Computed values

Task: estimate the MACE-MPA-0 (machine-learned potential) result for the (110) surface of inverse Heusler Mn2CoGe [F-43m] (8.0 Å film).
Answer: surface energy 1.7 J/m²

Q: What does LDA give for the (10-10) surface of AgO$_{2}$Tl [R-3m, #166] (9.9 Å slab) (remark: doubtful: it includes the strain energy of another functional's geometry)?
A: The surface energy is 1.0 J/m².